Compound & Functional & Remark & Dielectric film density [g/cm³] & Optical permittivity of the dielectric \\
\hline
amorphous Sc0.7In0.3O1.5 on GaN & r²SCAN & a learned potential made the glass & 4.648 & 4.159 \\
amorphous Ti0.9Sm0.1O1.95 on Si & r²SCAN & a learned potential made the glass; this method failed its lab check & 3.687 & 4.392 \\
amorphous Al0.7Ge0.3O1.65 on 4H-SiC & r²SCAN & a learned potential made the glass & 3.229 & 2.636 \\
amorphous Ba0.9Ti0.1O1.1 on GaN & r²SCAN & a learned potential made the glass & 4.987 & 3.547 \\
amorphous Sc0.9Hf0.1O1.55 on InP & r²SCAN & a learned potential made the glass; this method failed its lab check & 4.372 & 4.214 \\
amorphous Al0.8P0.2O1.7 on Ge7Sn & r²SCAN & a learned potential made the glass; this method failed its lab check & 2.530 & 2.348 \\
amorphous Al0.8Er0.2O1.09N0.27 on Si3Ge & r²SCAN & a learned potential made the glass; this method failed its lab check & 4.472 & 3.301 \\
amorphous Al0.9Ta0.1O1.6 on 4H-SiC & r²SCAN & a learned potential made the glass & 3.754 & 2.881 \\
amorphous Sc0.9Mg0.1O1.45 on MoTe2 monolayer & r²SCAN & a learned potential made the glass; this method failed its lab check & 3.654 & 4.114 \\
amorphous Nb2Zr2O9 on monolayer WSe2 & r²SCAN & a learned potential made the glass; this method failed its lab check & 4.504 & 4.308 \\
amorphous LuNbO4 on 4H-SiC & r²SCAN & a learned potential made the glass & 6.423 & 3.965 \\
amorphous Ti0.8Ga0.2O1.63N0.18 on GaN & r²SCAN & a learned potential made the glass & 3.681 & 4.851 \\
amorphous Ti0.8Ba0.2O1.8 on GaN & r²SCAN & a learned potential made the glass & 3.623 & 3.940 \\
amorphous Nb0.7Si0.3O2.35 on Ge7Sn & r²SCAN & a learned potential made the glass; this method failed its lab check & 3.338 & 3.371 \\
amorphous Ca0.8Al0.2O1.1 on SiGe & r²SCAN & a learned potential made the glass; this method failed its lab check & 2.882 & 3.099 \\
amorphous Al0.8B0.2O1.5 on MoS2 monolayer & r²SCAN & a learned potential made the glass; this method failed its lab check & 2.588 & 2.469 \\
amorphous Sc0.7Ga0.3O1.5 on GaN & r²SCAN & a learned potential made the glass & 4.095 & 3.966 \\
amorphous Al0.8Dy0.2O1.5 on Ge & r²SCAN & a learned potential made the glass; this method failed its lab check & 4.240 & 2.916 \\
amorphous Al0.6Nb0.4O1.9 on GaN & r²SCAN & a learned potential made the glass & 3.545 & 3.342 \\
amorphous Nb0.6Hf0.4O2.3 on Si & r²SCAN & a learned potential made the glass; this method failed its lab check & 5.550 & 4.080 \\
amorphous Ti0.9Er0.1O1.95 on Si & r²SCAN & a learned potential made the glass; this method failed its lab check & 3.850 & 4.435 \\
amorphous Al1O0.6N0.6 on monolayer MoS2 & r²SCAN & a learned potential made the glass; this method failed its lab check & 3.007 & 3.534 \\
amorphous Ba0.7Al0.3O1.15 on 4H-SiC & r²SCAN & a learned potential made the glass & 4.725 & 3.229 \\
amorphous Ca0.7Nb0.3O1.45 on InGaP2 & r²SCAN & a learned potential made the glass; this method failed its lab check & 3.443 & 3.365 \\
amorphous Sc0.9B0.1O1.5 on GaSb & r²SCAN & a learned potential made the glass; this method failed its lab check & 3.549 & 4.021 \\
amorphous CaO on MoTe2 monolayer & r²SCAN & a learned potential made the glass; this method failed its lab check & 2.974 & 3.377 \\
amorphous Al0.9Sc0.1O1.09N0.27 on Si & r²SCAN & a learned potential made the glass; this method failed its lab check & 3.121 & 3.236 \\
amorphous Al0.7Si0.3O0.66N0.66 on GaN & r²SCAN & a learned potential made the glass & 2.911 & 3.334 \\
amorphous Al0.8Ta0.2O1.7 on 4H-SiC & r²SCAN & a learned potential made the glass & 4.182 & 2.951 \\
amorphous Al2O3 on WSe2 monolayer & r²SCAN & a learned potential made the glass; this method failed its lab check & 3.015 & 2.713 \\
amorphous Al0.6Sr0.4O1.3 on GaN & r²SCAN & a learned potential made the glass & 3.455 & 2.726 \\
amorphous Al0.8In0.2O1.5 on GaN & r²SCAN & a learned potential made the glass & 3.860 & 2.998 \\